Ti2SeS in Imma was studied in r²SCAN, where its volume per atom equals 18.3 Å^3/atom.
LuBiO2 in R-3m was studied in HSE, where its volume per atom equals 17.6 Å^3/atom.
SbNTe in P2_1/c was studied in LDA, where its volume per atom equals 31.1 Å^3/atom.
BaSrAlNbO6 in F-43m was studied in vdW-DF2, where its volume per atom equals 13.2 Å^3/atom.
TiNb2Si2C5 in P3m1 was studied in GGA-PBEsol, where its volume per atom equals 12.2 Å^3/atom.
Within PET-OMat-S (machine-learned potential), HfAuAgZn in Imm2 is found to have a volume per atom of 17.7 Å^3/atom.
MgNi2Al in P4/mmm was studied in r²SCAN, where its volume per atom equals 12.7 Å^3/atom.
Within MS-B86bl, NaInSnF6 in P312 is found to have a volume per atom of 19.8 Å^3/atom.